First-principles data

We ran r²SCAN on Nb on Zr's site in monoclinic ZrO2 (P21/c) (remark: the spin is unsure) and found that its unpaired electrons (charge +1) is 0.0, its unpaired electrons (charge 0) is 1, its unpaired electrons (charge -1) is 2, its local moment on the Nb atom (charge 0, in its PAW sphere) is 0.72 μB and its local moment on the Nb atom (charge -1, in its PAW sphere) is 1.32 μB.
When N in an interstitial position in monoclinic As2Se3 (C2/m) is calculated with r2SCAN+rVV10 (remark: a lower state may be missing; the spin is unsure), the unpaired electrons (charge +3) is 0.0, the unpaired electrons (charge +1) is 0.0, the unpaired electrons (charge 0) is 1 and the unpaired electrons (charge -1) is 0.0.
We ran r²SCAN on Si incorporated on the Ti sublattice in cubic SrTiO3 and found that its unpaired electrons (charge +2) is 0.0, its unpaired electrons (charge +1) is 1 and its unpaired electrons (charge 0) is 0.0.
We ran r²SCAN on Si on O's site in α-Al2O3 (R-3c) and found that its unpaired electrons (charge +6) is 0.0, its unpaired electrons (charge +4) is 0.0, its unpaired electrons (charge +3) is 1, its unpaired electrons (charge +1) is 1, its unpaired electrons (charge 0) is 0.0 and its unpaired electrons (charge -1) is 1.
We ran r²SCAN on interstitial Ni in 4H-SiC (P63mc) (remark: a lower state may be missing) and found that its unpaired electrons (charge +2) is 2, its unpaired electrons (charge +1) is 1, its unpaired electrons (charge 0) is 0.0, its local moment on the Ni atom (charge +2, in its PAW sphere) is 1.13 μB and its local moment on the Ni atom (charge +1, in its PAW sphere) is 0.43 μB.
We ran r²SCAN on Si in an interstitial position in GaP (remark: the spin is unsure; a lower state may be missing) and found that its unpaired electrons (charge +2) is 0.0.
When Co incorporated on the Mo sublattice in 2H-MoS2 is calculated with r2SCAN+rVV10, the unpaired electrons (charge 0) is 3, the unpaired electrons (charge -2) is 5, the local moment on the Co atom (charge 0, in its PAW sphere) is 1.28 μB and the local moment on the Co atom (charge -2, in its PAW sphere) is 2.43 μB.
When Ag in an interstitial position in alpha-quartz SiO2 is calculated with r²SCAN (remark: the spin is unsure; a lower state may be missing), the unpaired electrons (charge +2) is 1, the unpaired electrons (charge +1) is 0.0, the unpaired electrons (charge -1) is 0.0 and the local moment on the Ag atom (charge +2, in its PAW sphere) is 0.46 μB.
We ran r²SCAN on Mo incorporated on the Ga sublattice in β-Ga2O3 (Wyckoff position 4i, 4-fold coordinated by O, average bond length 1.85 Å) (remark: the spin is unsure) and found that its unpaired electrons (charge +3) is 0.0, its unpaired electrons (charge +2) is 1, its unpaired electrons (charge +1) is 2, its local moment on the Mo atom (charge +2, in its PAW sphere) is 0.82 μB and its local moment on the Mo atom (charge +1, in its PAW sphere) is 1.64 μB.
We ran r²SCAN on N on O's site in hexagonal La2O3 (P-3m1) (on the 1a site with 6 La + 6 O neighbours at a mean 2.94 Å) (remark: the spin is unsure) and found that its unpaired electrons (charge +3) is 2, its unpaired electrons (charge +2) is 1, its unpaired electrons (charge +1) is 0.0, its unpaired electrons (charge 0) is 1 and its unpaired electrons (charge -1) is 0.0.
When Cu incorporated on the Hf sublattice in polar orthorhombic HfO2 (Pca2_1) is calculated with r²SCAN (remark: the spin is unsure), the unpaired electrons (charge +4) is 1, the unpaired electrons (charge +3) is 0.0, the unpaired electrons (charge +1) is 2, the unpaired electrons (charge -1) is 2, the unpaired electrons (charge -2) is 1 and the unpaired electrons (charge -3) is 0.0.
When La incorporated on the Mg sublattice in rutile MgF2 (P4_2/mnm) is calculated with r²SCAN, the unpaired electrons (charge +1) is 0.0 and the unpaired electrons (charge 0) is 1.